Relaxed structures from a DFT study of P on N's site at the threading edge (a-type) dislocation in AlN (P63mc)

They can include metastable forms and reference structures, such as a clean host or a free molecule. Learned potentials proposed many of the starting structures, and made any amorphous part.

The defect in the perfect supercell (Al336N335P), relaxed in r2SCAN:
672
Lattice="17.088 -18.8346 0 20.1949 18.8346 0 0 0 9.9566" pbc="T T T"
Al 16.853 -16.904 0.081
Al 1.553 -1.169 0.081
Al 3.343 1.931 0.081
N 15.514 -14.328 1.881
N 18.642 -14.343 1.875
N 21.77 -14.328 1.881
N 10.867 -11.655 1.884
N 17.085 -11.653 1.884
N 20.199 -11.652 1.884
N 13.97 -11.647 1.884
N 23.314 -11.646 1.884
N 9.318 -8.968 1.884
N 12.423 -8.963 1.884
N 15.533 -8.964 1.883
N 18.642 -8.964 1.884
N 21.751 -8.964 1.883
N 24.861 -8.962 1.884
N 7.768 -6.281 1.883
N 10.873 -6.276 1.884
N 13.981 -6.276 1.884
N 17.088 -6.276 1.884
N 20.196 -6.276 1.883
N 23.303 -6.275 1.883
N 26.411 -6.275 1.884
N 29.516 -6.278 1.883
N 6.216 -3.593 1.884
N 9.323 -3.588 1.884
N 12.429 -3.587 1.884
N 15.536 -3.587 1.884
N 18.642 -3.587 1.884
N 21.748 -3.587 1.884
N 24.855 -3.587 1.884
N 27.961 -3.587 1.883
N 31.067 -3.589 1.884
N 4.666 -0.899 1.876
N 7.774 -0.896 1.884
N 10.879 -0.896 1.883
N 13.984 -0.897 1.884
N 17.09 -0.897 1.884
N 20.195 -0.898 1.884
N 23.3 -0.898 1.884
N 26.406 -0.897 1.884
N 29.511 -0.897 1.883
N 32.616 -0.897 1.883
N 35.724 -0.9 1.875
N 6.243 1.802 1.881
N 9.337 1.798 1.884
N 12.437 1.795 1.884
N 15.539 1.793 1.884
N 18.643 1.792 1.884
N 21.747 1.792 1.884
N 24.851 1.793 1.884
N 27.954 1.794 1.884
N 31.053 1.797 1.884
N 34.147 1.801 1.881
N 7.782 4.493 1.884
N 10.883 4.488 1.884
N 13.986 4.484 1.884
N 17.09 4.482 1.884
N 20.195 4.481 1.884
N 23.299 4.481 1.884
N 26.404 4.483 1.884
N 29.507 4.486 1.884
N 32.609 4.492 1.884
N 9.329 7.181 1.884
N 12.432 7.176 1.884
N 15.536 7.172 1.884
N 18.641 7.17 1.884
N 21.747 7.169 1.884
N 24.853 7.17 1.884
N 27.958 7.173 1.884
N 10.878 9.869 1.884
N 13.982 9.864 1.884
N 17.087 9.858 1.884
N 20.194 9.856 1.884
N 23.301 9.856 1.884
N 26.409 9.859 1.884
N 18.637 12.54 1.884
N 21.748 12.54 1.884
N 24.859 12.541 1.884
N 15.533 12.553 1.883
N 17.085 15.241 1.883
N 20.186 15.218 1.881
N 23.31 15.219 1.881
N 17.029 -17.006 1.955
N 1.553 -0.964 1.955
N 3.166 1.828 1.955
Al 1.554 0.897 2.405
Al 13.968 -15.239 2.473
Al 17.075 -15.203 2.487
Al 20.208 -15.202 2.487
Al 12.42 -12.549 2.474
Al 15.524 -12.538 2.475
Al 18.642 -12.546 2.47
Al 21.759 -12.538 2.476
Al 10.871 -9.862 2.473
Al 13.976 -9.856 2.474
Al 17.087 -9.859 2.473
Al 20.197 -9.859 2.473
Al 23.307 -9.855 2.474
Al 26.413 -9.861 2.473
Al 9.321 -7.175 2.473
Al 12.426 -7.17 2.473
Al 15.534 -7.171 2.473
Al 18.642 -7.171 2.473
Al 21.75 -7.171 2.473
Al 24.858 -7.17 2.473
Al 27.963 -7.173 2.473
Al 4.67 -4.502 2.476
Al 7.771 -4.487 2.473
Al 10.876 -4.483 2.473
Al 13.982 -4.483 2.473
Al 17.089 -4.483 2.473
Al 20.195 -4.483 2.473
Al 23.302 -4.483 2.473
Al 26.408 -4.483 2.473
Al 29.514 -4.485 2.473
Al 3.138 -1.826 2.487
Al 6.222 -1.798 2.47
Al 9.326 -1.794 2.473
Al 12.431 -1.794 2.473
Al 15.537 -1.794 2.473
Al 18.642 -1.794 2.473
Al 21.748 -1.794 2.473
Al 24.853 -1.794 2.473
Al 27.959 -1.794 2.473
Al 31.063 -1.795 2.473
Al 34.168 -1.798 2.47
Al 4.705 0.887 2.487
Al 7.788 0.898 2.476
Al 10.886 0.897 2.474
Al 13.987 0.896 2.474
Al 17.09 0.896 2.473
Al 20.195 0.895 2.473
Al 23.299 0.895 2.473
Al 26.403 0.896 2.474
Al 29.505 0.896 2.474
Al 32.602 0.897 2.476
Al 35.685 0.887 2.486
Al 6.228 3.596 2.473
Al 9.332 3.591 2.474
Al 12.434 3.588 2.473
Al 15.537 3.586 2.473
Al 18.642 3.585 2.473
Al 21.747 3.585 2.473
Al 24.852 3.585 2.473
Al 27.956 3.587 2.473
Al 31.059 3.59 2.474
Al 7.776 6.286 2.474
Al 10.88 6.281 2.473
Al 13.983 6.277 2.473
Al 17.088 6.275 2.473
Al 20.194 6.274 2.473
Al 23.3 6.274 2.473
Al 26.406 6.276 2.473
Al 29.511 6.279 2.474
Al 12.429 8.97 2.473
Al 15.533 8.964 2.474
Al 18.64 8.962 2.473
Al 21.748 8.961 2.473
Al 24.855 8.963 2.473
Al 27.962 8.966 2.474
Al 17.083 11.65 2.474
Al 20.193 11.648 2.474
Al 23.303 11.648 2.474
Al 13.98 11.658 2.473
Al 26.413 11.651 2.474
Al 15.53 14.346 2.473
Al 18.631 14.332 2.476
Al 21.748 14.334 2.473
Al 20.163 17.008 2.486
N 13.974 -15.243 4.372
N 17.082 -15.208 4.367
N 20.201 -15.208 4.367
N 12.423 -12.552 4.373
N 15.528 -12.542 4.374
N 18.642 -12.546 4.372
N 21.756 -12.542 4.374
N 10.873 -9.863 4.373
N 13.978 -9.857 4.373
N 17.087 -9.859 4.372
N 20.197 -9.859 4.372
N 23.306 -9.857 4.373
N 26.412 -9.862 4.373
N 9.322 -7.175 4.373
N 12.427 -7.171 4.373
N 15.535 -7.171 4.373
N 18.642 -7.171 4.373
N 21.749 -7.171 4.373
N 24.857 -7.17 4.373
N 27.962 -7.174 4.373
N 4.668 -4.497 4.374
N 7.771 -4.487 4.372
N 10.876 -4.484 4.373
N 13.982 -4.483 4.373
N 17.089 -4.483 4.373
N 20.195 -4.483 4.373
N 23.302 -4.483 4.373
N 26.408 -4.483 4.373
N 29.513 -4.485 4.373
N 3.137 -1.817 4.367
N 6.222 -1.798 4.372
N 9.327 -1.794 4.373
N 12.431 -1.794 4.373
N 15.537 -1.794 4.373
N 18.642 -1.794 4.373
N 21.748 -1.794 4.373
N 24.853 -1.794 4.373
N 27.959 -1.794 4.373
N 31.063 -1.796 4.372
N 34.167 -1.799 4.372
N 1.554 0.898 4.352
N 4.696 0.884 4.367
N 7.783 0.897 4.374
N 10.884 0.897 4.373
N 13.986 0.896 4.373
N 17.09 0.896 4.373
N 20.195 0.895 4.373
N 23.3 0.895 4.373
N 26.404 0.896 4.373
N 29.507 0.896 4.373
N 32.607 0.896 4.374
N 35.694 0.883 4.367
N 6.221 3.593 4.372
N 9.328 3.59 4.373
N 12.432 3.588 4.373
N 15.537 3.586 4.373
N 18.642 3.585 4.373
N 21.747 3.585 4.373
N 24.853 3.586 4.373
N 27.958 3.587 4.373
N 31.062 3.589 4.373
N 7.773 6.284 4.373
N 10.878 6.28 4.373
N 13.983 6.277 4.373
N 17.088 6.275 4.373
N 20.194 6.274 4.373
N 23.301 6.275 4.373
N 26.407 6.276 4.373
N 29.513 6.279 4.373
N 12.429 8.969 4.373
N 15.533 8.965 4.373
N 18.64 8.963 4.373
N 21.748 8.963 4.373
N 24.855 8.964 4.373
N 27.963 8.966 4.373
N 13.979 11.658 4.373
N 17.083 11.652 4.373
N 20.193 11.651 4.373
N 23.303 11.652 4.373
N 26.413 11.653 4.373
N 15.53 14.346 4.372
N 18.633 14.337 4.374
N 21.748 14.342 4.372
N 20.165 17.017 4.367
Al 17.053 -17.02 4.879
Al 1.553 -0.937 4.879
Al 3.142 1.815 4.879
Al 15.522 -14.335 4.966
Al 18.642 -14.336 4.971
Al 21.761 -14.335 4.966
Al 10.869 -11.656 4.962
Al 17.087 -11.652 4.962
Al 20.197 -11.652 4.962
Al 13.974 -11.65 4.962
Al 23.31 -11.649 4.962
Al 9.319 -8.968 4.962
Al 12.424 -8.964 4.962
Al 15.533 -8.964 4.962
Al 18.642 -8.964 4.962
Al 21.751 -8.964 4.962
Al 24.86 -8.963 4.962
Al 7.768 -6.28 4.962
Al 10.874 -6.276 4.962
Al 13.981 -6.276 4.962
Al 17.088 -6.276 4.962
Al 20.195 -6.276 4.962
Al 23.303 -6.276 4.962
Al 26.41 -6.276 4.962
Al 29.516 -6.278 4.962
Al 6.218 -3.592 4.962
Al 9.323 -3.588 4.962
Al 12.429 -3.587 4.962
Al 15.536 -3.587 4.962
Al 18.642 -3.587 4.962
Al 21.748 -3.587 4.962
Al 24.855 -3.587 4.962
Al 27.961 -3.587 4.962
Al 31.066 -3.589 4.962
Al 4.671 -0.902 4.971
Al 7.774 -0.898 4.962
Al 10.879 -0.897 4.962
Al 13.984 -0.897 4.962
Al 17.089 -0.897 4.962
Al 20.195 -0.898 4.962
Al 23.301 -0.898 4.962
Al 26.406 -0.897 4.962
Al 29.511 -0.897 4.962
Al 32.616 -0.899 4.962
Al 35.718 -0.903 4.971
Al 6.233 1.798 4.966
Al 9.333 1.796 4.962
Al 12.435 1.794 4.962
Al 15.538 1.793 4.962
Al 18.642 1.792 4.962
Al 21.747 1.792 4.962
Al 24.852 1.792 4.962
Al 27.955 1.793 4.962
Al 31.057 1.795 4.962
Al 34.157 1.797 4.966
Al 7.776 4.49 4.962
Al 10.881 4.487 4.962
Al 13.985 4.484 4.962
Al 17.089 4.482 4.962
Al 20.195 4.481 4.962
Al 23.3 4.482 4.962
Al 26.405 4.483 4.962
Al 29.51 4.485 4.962
Al 32.614 4.489 4.962
Al 9.327 7.179 4.962
Al 12.431 7.176 4.962
Al 15.535 7.172 4.962
Al 18.641 7.17 4.962
Al 21.747 7.17 4.962
Al 24.854 7.171 4.962
Al 27.959 7.173 4.962
Al 10.877 9.868 4.962
Al 13.982 9.864 4.962
Al 17.086 9.859 4.962
Al 20.194 9.858 4.962
Al 23.301 9.859 4.962
Al 26.409 9.86 4.962
Al 18.637 12.545 4.962
Al 21.748 12.546 4.962
Al 24.858 12.545 4.962
Al 15.533 12.553 4.962
Al 17.083 15.242 4.962
Al 20.188 15.229 4.966
Al 23.308 15.229 4.966
N 17.041 -17.013 6.761
N 1.553 -0.951 6.761
N 3.155 1.822 6.761
N 18.642 -14.351 6.873
N 15.52 -14.337 6.862
N 21.764 -14.336 6.862
N 10.868 -11.655 6.862
N 17.087 -11.655 6.862
N 20.196 -11.655 6.862
N 13.972 -11.65 6.86
N 23.312 -11.649 6.86
N 9.318 -8.968 6.862
N 12.423 -8.963 6.861
N 15.533 -8.965 6.862
N 18.642 -8.965 6.861
N 21.75 -8.965 6.862
N 24.861 -8.963 6.861
N 7.767 -6.28 6.862
N 10.873 -6.276 6.861
N 13.981 -6.276 6.862
N 17.088 -6.276 6.862
N 20.195 -6.276 6.862
N 23.303 -6.276 6.862
N 26.411 -6.275 6.862
N 29.516 -6.278 6.862
N 6.216 -3.589 6.862
N 9.322 -3.587 6.861
N 12.429 -3.587 6.862
N 15.536 -3.587 6.862
N 18.642 -3.587 6.862
N 21.748 -3.587 6.862
N 24.855 -3.587 6.862
N 27.961 -3.587 6.862
N 31.067 -3.589 6.861
N 4.659 -0.895 6.873
N 7.771 -0.897 6.862
N 10.878 -0.897 6.862
N 13.984 -0.897 6.862
N 17.089 -0.897 6.862
N 20.195 -0.898 6.862
N 23.301 -0.898 6.862
N 26.406 -0.897 6.862
N 29.512 -0.897 6.862
N 32.619 -0.898 6.862
N 35.731 -0.896 6.873
N 6.233 1.801 6.862
N 9.334 1.797 6.86
N 12.435 1.795 6.861
N 15.538 1.793 6.862
N 18.643 1.792 6.862
N 21.747 1.792 6.862
N 24.852 1.793 6.862
N 27.955 1.794 6.861
N 31.056 1.796 6.86
N 34.157 1.8 6.862
N 7.78 4.492 6.861
N 10.883 4.488 6.862
N 13.986 4.484 6.862
N 17.09 4.482 6.862
N 20.195 4.481 6.862
N 23.3 4.481 6.862
N 26.404 4.483 6.862
N 29.508 4.486 6.862
N 32.611 4.491 6.861
N 9.328 7.18 6.862
N 12.432 7.176 6.862
N 15.536 7.172 6.862
N 18.641 7.17 6.862
N 21.747 7.169 6.862
N 24.853 7.171 6.862
N 27.959 7.173 6.862
N 10.878 9.868 6.862
N 13.982 9.865 6.862
N 17.087 9.858 6.861
N 20.194 9.857 6.862
N 23.301 9.857 6.862
N 26.408 9.86 6.861
N 18.638 12.543 6.86
N 21.748 12.542 6.861
N 24.858 12.544 6.86
N 15.534 12.554 6.862
N 17.085 15.244 6.862
N 20.191 15.228 6.862
N 23.305 15.228 6.862
Al 1.553 0.897 7.104
Al 13.969 -15.24 7.449
Al 17.075 -15.248 7.441
Al 20.209 -15.247 7.441
Al 15.527 -12.543 7.448
Al 21.757 -12.543 7.448
Al 4.667 -4.497 7.448
Al 3.099 -1.804 7.441
Al 4.666 0.91 7.441
Al 7.782 0.898 7.448
Al 32.608 0.897 7.448
Al 35.724 0.91 7.44
Al 6.227 3.596 7.449
Al 18.634 14.337 7.448
Al 21.748 14.335 7.449
Al 20.203 17.03 7.44
Al 18.642 -12.552 7.455
Al 12.421 -12.55 7.45
Al 10.871 -9.862 7.451
Al 13.977 -9.857 7.451
Al 17.088 -9.861 7.451
Al 20.196 -9.861 7.451
Al 23.307 -9.857 7.451
Al 26.413 -9.861 7.451
Al 9.321 -7.175 7.451
Al 12.427 -7.171 7.451
Al 15.535 -7.172 7.451
Al 18.642 -7.172 7.451
Al 21.749 -7.171 7.451
Al 24.858 -7.17 7.451
Al 27.963 -7.173 7.451
Al 7.77 -4.486 7.451
Al 10.876 -4.483 7.451
Al 13.982 -4.483 7.451
Al 17.089 -4.483 7.451
Al 20.195 -4.483 7.451
Al 23.302 -4.483 7.451
Al 26.408 -4.483 7.451
Al 29.514 -4.485 7.451
Al 6.217 -1.795 7.455
Al 9.325 -1.794 7.451
Al 12.431 -1.794 7.451
Al 15.537 -1.794 7.451
Al 18.642 -1.794 7.451
Al 21.748 -1.794 7.451
Al 24.854 -1.794 7.451
Al 27.959 -1.794 7.451
Al 31.065 -1.795 7.451
Al 34.173 -1.795 7.455
Al 10.884 0.897 7.451
Al 13.986 0.896 7.451
Al 17.09 0.896 7.451
Al 20.195 0.895 7.451
Al 23.299 0.895 7.451
Al 26.404 0.896 7.451
Al 29.506 0.896 7.451
Al 9.331 3.591 7.451
Al 12.434 3.588 7.451
Al 15.537 3.586 7.451
Al 18.642 3.585 7.451
Al 21.747 3.585 7.451
Al 24.852 3.585 7.451
Al 27.956 3.587 7.451
Al 31.06 3.59 7.45
Al 7.775 6.286 7.451
Al 10.879 6.281 7.451
Al 13.983 6.277 7.451
Al 17.088 6.275 7.451
Al 20.194 6.274 7.451
Al 23.301 6.274 7.451
Al 26.406 6.276 7.451
Al 29.512 6.279 7.451
Al 12.429 8.97 7.451
Al 15.533 8.965 7.451
Al 18.64 8.962 7.451
Al 21.748 8.962 7.451
Al 24.855 8.963 7.451
Al 27.962 8.966 7.451
Al 20.192 11.649 7.45
Al 23.303 11.65 7.45
Al 13.98 11.658 7.451
Al 17.084 11.651 7.451
Al 26.412 11.652 7.451
Al 15.531 14.348 7.451
N 17.031 -15.174 9.349
N 20.252 -15.173 9.349
N 15.516 -12.516 9.347
N 21.768 -12.515 9.347
N 13.974 -9.849 9.35
N 23.31 -9.848 9.35
N 4.685 -4.52 9.347
N 3.141 -1.88 9.349
P 1.554 0.897 9.325
N 4.752 0.911 9.349
N 7.811 0.894 9.347
N 10.893 0.896 9.35
N 29.498 0.895 9.35
N 32.579 0.893 9.347
N 35.638 0.911 9.349
N 17.078 11.644 9.35
N 26.418 11.645 9.35
N 18.616 14.314 9.347
N 20.16 16.955 9.349
N 13.956 -15.233 9.352
N 12.418 -12.546 9.351
N 18.642 -12.545 9.353
N 10.871 -9.861 9.351
N 17.088 -9.856 9.351
N 20.196 -9.856 9.351
N 26.413 -9.86 9.351
N 9.323 -7.175 9.351
N 12.427 -7.169 9.35
N 15.535 -7.17 9.351
N 18.642 -7.17 9.351
N 21.749 -7.169 9.351
N 24.858 -7.168 9.351
N 27.962 -7.173 9.351
N 7.774 -4.488 9.351
N 10.877 -4.483 9.351
N 13.983 -4.482 9.351
N 17.089 -4.482 9.351
N 20.195 -4.482 9.351
N 23.302 -4.482 9.351
N 26.408 -4.482 9.351
N 29.512 -4.486 9.351
N 6.223 -1.798 9.353
N 9.329 -1.796 9.351
N 12.433 -1.794 9.351
N 15.537 -1.794 9.351
N 18.642 -1.794 9.351
N 21.748 -1.794 9.351
N 24.853 -1.794 9.351
N 27.957 -1.795 9.351
N 31.061 -1.797 9.351
N 34.167 -1.799 9.353
N 13.989 0.896 9.351
N 17.091 0.895 9.351
N 20.195 0.895 9.351
N 23.299 0.895 9.351
N 26.401 0.895 9.351
N 6.239 3.603 9.353
N 9.335 3.591 9.351
N 12.435 3.587 9.351
N 15.538 3.586 9.351
N 18.642 3.585 9.351
N 21.747 3.585 9.351
N 24.852 3.585 9.351
N 27.955 3.587 9.351
N 31.055 3.59 9.351
N 7.778 6.29 9.351
N 10.88 6.281 9.351
N 13.983 6.276 9.351
N 17.088 6.274 9.351
N 20.194 6.273 9.351
N 23.301 6.274 9.351
N 26.407 6.275 9.351
N 29.511 6.279 9.351
N 12.429 8.969 9.351
N 15.532 8.963 9.351
N 18.639 8.961 9.351
N 21.748 8.961 9.351
N 24.856 8.962 9.351
N 27.964 8.964 9.351
N 20.191 11.645 9.351
N 23.305 11.645 9.351
N 13.978 11.657 9.351
N 15.527 14.345 9.351
N 21.748 14.321 9.353
Al 15.491 -14.292 9.937
Al 18.642 -14.347 9.93
Al 21.793 -14.292 9.937
Al 10.866 -11.653 9.941
Al 13.965 -11.637 9.941
Al 17.086 -11.649 9.939
Al 20.198 -11.649 9.939
Al 23.319 -11.636 9.941
Al 9.318 -8.968 9.94
Al 12.422 -8.96 9.941
Al 15.533 -8.962 9.94
Al 18.642 -8.962 9.94
Al 21.751 -8.962 9.94
Al 24.862 -8.959 9.941
Al 7.769 -6.282 9.94
Al 10.874 -6.275 9.94
Al 13.981 -6.275 9.94
Al 17.088 -6.275 9.94
Al 20.196 -6.275 9.94
Al 23.303 -6.275 9.94
Al 26.411 -6.274 9.94
Al 29.515 -6.278 9.94
Al 6.22 -3.594 9.939
Al 9.325 -3.588 9.94
Al 12.43 -3.587 9.94
Al 15.536 -3.587 9.94
Al 18.642 -3.586 9.94
Al 21.748 -3.587 9.94
Al 24.855 -3.587 9.94
Al 27.96 -3.587 9.94
Al 31.065 -3.59 9.94
Al 4.662 -0.897 9.93
Al 7.777 -0.898 9.939
Al 10.881 -0.897 9.94
Al 13.985 -0.897 9.94
Al 17.09 -0.897 9.94
Al 20.195 -0.898 9.94
Al 23.3 -0.898 9.94
Al 26.405 -0.897 9.94
Al 29.509 -0.898 9.94
Al 32.613 -0.899 9.939
Al 35.728 -0.898 9.93
Al 6.286 1.804 9.937
Al 9.349 1.797 9.941
Al 12.44 1.794 9.941
Al 15.54 1.793 9.941
Al 18.643 1.792 9.941
Al 21.747 1.792 9.941
Al 24.85 1.792 9.941
Al 27.95 1.794 9.941
Al 31.041 1.796 9.941
Al 34.104 1.804 9.937
Al 7.789 4.497 9.942
Al 10.886 4.489 9.941
Al 13.986 4.484 9.941
Al 17.09 4.482 9.941
Al 20.195 4.481 9.941
Al 23.299 4.481 9.941
Al 26.403 4.483 9.941
Al 29.505 4.487 9.941
Al 32.601 4.497 9.941
Al 9.33 7.183 9.941
Al 12.432 7.177 9.941
Al 15.535 7.171 9.941
Al 18.641 7.169 9.941
Al 21.747 7.168 9.941
Al 24.854 7.17 9.941
Al 27.959 7.173 9.941
Al 10.878 9.869 9.941
Al 13.982 9.864 9.94
Al 17.084 9.855 9.941
Al 20.193 9.853 9.941
Al 23.302 9.854 9.941
Al 26.411 9.856 9.941
Al 18.63 12.53 9.941
Al 21.748 12.531 9.941
Al 24.865 12.531 9.941
Al 15.531 12.551 9.94
Al 17.081 15.24 9.939
Al 20.167 15.18 9.937
Al 23.329 15.18 9.937
